Calculated properties

At the PBEsol on r²SCAN+rVV10 geometries level, a shorted capacitor of polar (Pca21) Hf0.5Zr0.5O2 (001) between Ti-ended TiN(111) electrodes (8 cation planes thick, ordered alloy, rock-salt TiN strained to fit the film, abrupt single-domain model, polarization counted from cubic fluorite, with 1/2 O removed and 1/2 N added for each outermost cation at its top interface) (remark: not checked against measurements) shows a Δ[(φn,top + φn,bottom)/2] between polarization states (up − down) of -0.01 eV and an energy of the up-polarized state relative to the down-polarized state of -0.09 J/m^2.